First-principles data

We ran GW (G0W0@HSE06) on trigonal Sc3In2GaN6 (No. 156) and found that its theoretical smallest direct gap is 2.493 eV.

When tetragonal AuAsO4 (No. 82) is calculated with HSE06, the theoretical smallest direct gap is 3.910 eV.